Calculated properties

near-interface oxygen vacancy in a-SiO2/a-InGaZnO4, 0.8 Å into the amorphous InGaZnO4 from interface 1, total charge +2, reaction: among the atoms of H in the O vacancy + H on a nearby anion, a step that breaks In-O, Zn-O, Zn-O, O-H and Si-H and forms Ga-O, In-O, Zn-O, O-H and Si-H / DFT (r2SCAN) (remark: one path at one site in one model; a more direct path may be much lower; more than one step, with one saddle converged; not checked against measurements) / ETS − EFS 0.85 eV
clean Si(001)-(2×1) surface with rebonded SB step edges, reaction H2O(g) → OH* + H* (dissociative adsorption) at two neighbouring rebonded atoms at a step's foot (bare Si and bare Si), 4.73 nm² surface cell / r²SCAN+rVV10 (remark: this method missed its lab check on barriers; a structure isn't fully relaxed; the steps were kept buckled, though a level form with spins is lower in some methods) / energy barrier of the reverse step 2.06 eV
β-Si3N4 (0001) surface with NH2 and NH densities of 6.0 and 6.0 nm⁻², respectively, reaction N-H* + N-SiH2Cl* → (N)2SiH2* + HCl (later ligand exchange; following N-H* + SiH2Cl2 → N-SiH2Cl* + HCl; the grafted Si is bonded to one NH of the surface), 1.50 nm² surface cell / HSE06-D3(BJ)//r²SCAN+rVV10 (remark: r2SCAN+rVV10 missed its lab check on barriers; may be largely strain; other bonds change too) / reverse activation energy from the adsorbed products 0.90 eV / overall kinetic barrier for reaction and desorption (largest cumulative climb between any state and a later one) 1.93 eV
an O vacancy near the interface of amorphous Al2O3 on ZnO(11-20), 5.3 Å into the amorphous Al2O3 from interface 1, total charge +1, reaction: H in the O vacancy → the vacancy + H on a nearby anion / DFT (r2SCAN) (remark: one path at one site in one model; the products have a lower arrangement; not checked against measurements) / ETS − EFS 1.15 eV / reaction energy, ΔE 1.89 eV